DFT results

Compound & Symmetry & Case & Method & Longest Mo bond length in the first coordination shell [angstrom] & Strain component in the direction normal to (001) [%] \\
\hline
Mo$_{3}$W$_{2}$Nb & C2/m & +0.8% biaxial strain in the (001) plane & DFT (LDA) & 2.745 & -0.639 \\
Mo$_{2}$SeTe$_{3}$ & Pm & +1% biaxial strain in the (001) plane & r2SCAN+D3(BJ) & 2.908 & -1.298 \\